Calculated properties

* thermal Rh ALD on a Rh(111) substrate (precursor: Rh(EtCp)(1,3-CHD), first co-reactant: CH3CH2I, second co-reactant: H2), doses: 10 Pa for 2 s then 100 Pa for 10 s then 100 Pa for 10 s, with 5 s purges, chd: 1,3-cyclohexadiene: a mean-field microkinetic model on optB88-vdW//rev-vdW-DF2 (worse than guessing on published processes) (remark: this model missed its lab check; the model has no sink for the precursor's carbon, so any that stays limits growth; no growth of Rh, with solid C favoured; that may be false, as this functional puts deposition too far uphill) net Rh gain per ALD cycle at a substrate temperature of 200 °C 0.026 atoms/nm²